{"compound": "yttrium platinum copper antimonide (Y2Pt4CuSb3)", "space_group": "No. 115", "method": "DFT (r2SCAN)", "states at the Fermi level [per eV per atom]": 0.45}
{"compound": "Nb-V-Fe compound NbVFe", "space_group": "No. 74", "method": "DFT (r2SCAN)", "elastic constant (C44) [GPa]": 73.3, "elastic constant (C55) [GPa]": 83.8, "elastic constant (C66) [GPa]": 70.6}
{"compound": "Ti-Au-Al compound Ti3Au2Al", "space_group": "No. 123", "method": "DFT (r2SCAN)", "colour CIELAB (L*)": 77, "colour CIELAB (a*)": -1, "colour CIELAB (b*)": 0.00, "colour CIELAB (C*)": 1}
{"compound": "Tl2CdSnO6", "space_group": "R3", "method": "hybrid DFT (HSE06)", "calculated least direct gap [eV]": 1.16, "calculated band gap with spin-orbit coupling [eV]": 1.10, "calculated least direct gap with spin-orbit coupling [eV]": 1.13}
{"compound": "potassium neptunium iodide (K2NpI6)", "space_group": "No. 148", "method": "r²SCAN+rVV10", "band centre from the valence band top (filled shells, I 5p) [eV]": -1.17}
{"compound": "Rh-Pt compound Rh13Pt3", "space_group": "No. 38", "method": "DFT (r2SCAN)", "calculated band gap with spin-orbit coupling [eV]": 0.00}
{"compound": "yttrium scandium antimonide (Y3ScSb4)", "space_group": "No. 13", "method": "r²SCAN+rVV10", "band centre from the Fermi level (filled shells, Sb 5p) [eV]": -2.32}
{"compound": "NaCa3Sb2H", "space_group": "Immm", "method": "hybrid DFT (HSE06)", "calculated least direct gap [eV]": 1.91, "calculated band gap with spin-orbit coupling [eV]": 1.45, "calculated least direct gap with spin-orbit coupling [eV]": 1.81}
{"compound": "praseodymium ruthenium silicide (PrRuSi2)", "space_group": "No. 11", "method": "DFT (r2SCAN)", "nearest neighbours (Ru–Si) [Å]": 2.37, "nearest neighbours (Pr–Si) [Å]": 3.01}
{"compound": "Sr-Ru-Sn compound SrRu2Sn3", "space_group": "No. 63", "method": "DFT (r2SCAN)", "plasma frequency [eV]": 3.55, "rms Fermi velocity [×10⁵ m/s]": 4.37, "resistivity times mean free path [×10⁻¹⁶ Ω m²]": 18.6, "lowest plasma frequency [eV]": 3.19, "highest plasma frequency [eV]": 3.99, "resistivity times mean free path along best axis [×10⁻¹⁶ Ω m²]": 15.2}
{"compound": "thorium selenide (ThSe2)", "space_group": "No. 62", "measured": "density = 8.5 g/cm³", "method": "r²SCAN+rVV10", "shear modulus [GPa]": 32.8, "Young's modulus [GPa]": 87.4, "Poisson ratio": 0.33, "density [g/cm³]": 8.48, "hydrostatic bulk modulus [GPa]": 87.1, "universal anisotropy index": 0.46}
{"compound": "MgSeO4", "space_group": "Cmcm", "method": "DFT (r2SCAN)", "elastic constant (C44) [GPa]": 55.9, "elastic constant (C55) [GPa]": 49.5, "elastic constant (C66) [GPa]": 40.4}